At the HSE06, as a correction to r2SCAN+rVV10 level, the (112̄0) surface plane of hexagonal GdInO₃ shows an IP_HSE06 of 6.58 eV and an EA (HSE06, most stable surface) of 3.12 eV. At the RPBE level, the (010) surface plane of La₂Ir₅B₄ [Fmmm, orthorhombic] shows a RPBE E_ads(N₂, molecular) of -1.19 eV. According to HSE06, La₃YO₆ [R3̄, rhombohedral] has a volume of 17 Å3/atom. According to r2SCAN+rVV10, the (011̄2) surface plane of geikielite (MgTiO₃) has a specific surface energy of 1.6 J/m². According to r2SCAN+rVV10, BaIn₄Te₇ [Pmn2₁, orthorhombic] has a formation energy per atom of -0.7 eV atom⁻¹. At the PBEsol level, the (120) surface plane of NaSrFeF₆ [P2₁2₁2₁, orthorhombic] shows a specific surface energy of 0.4 J/m². According to r²SCAN, Ba₃SnO₅ [Amm2, orthorhombic] has a calculated density of 6.37 g/cm3, a ΔE vs. competing phases of 9 meV/atom and a cohesive energy of 5.23 eV atom⁻¹. According to RPBE, L21 ScNi₂Al (compare: mixture) has a RPBE equilibrium volume of 14.30 Å3/atom and a RPBE enthalpy of formation ΔHf at 0 K of -0.608 eV atom⁻¹.